Calculated properties

A substitutional vanadium impurity at the Mo site in Ta$_3$MoAsP$_3$ (Amm2) (25% V-doped) was studied in HISS, where its DOS within ~0.4 eV of E$_F$ equals 0.241 states/eV per atom.